Calculated properties

GePdRu [P4/nmm]
functional: DFT-LDA
remark: doubtful
net spin moment: 0.00 μ_B/atom

W3MoS4Se4 [Pm], +0.75% uniaxial strain along [010]
functional: HSE06@PBE
calculated bandgap: 1.19 eV

ScSb3SeTe5 [Cm]
functional: MACE-MPA-0+D3(BJ) (machine-learned potential)
remark: doubtful: it relaxed to a cell whose proportions differ from the given one's by over 8%
lowest q = 0 optical phonon frequency ν_opt (minus sign if imaginary): 38.19 cm-1

VCoSi [F-43m]
functional: DFT (PBE)
E_form: -0.54 eV atom⁻¹

Fe5Co4Pt2Ni3 [P4mm]
functional: SevenNet-l3i5 (machine-learned potential)
remark: doubtful: it relaxed to a cell whose proportions differ from the given one's by over 8%
E_form: -0.08 eV atom⁻¹

Li2NbO6Os [R3], (0001) plane strained biaxially by -1.2%
functional: SevenNet-0 (machine-learned potential)
volume per atom: 10.6 A^3/atom

GaInN4Sc2 [I4/mmm], (001) plane strained biaxially by +3%
functional: MACE-MPA-0 (machine-learned potential)
volume per atom: 11.9 A^3/atom

Fe6MnPd [P4/mmm]
functional: DFT (PBE)
volume per atom: 12.4 A^3/atom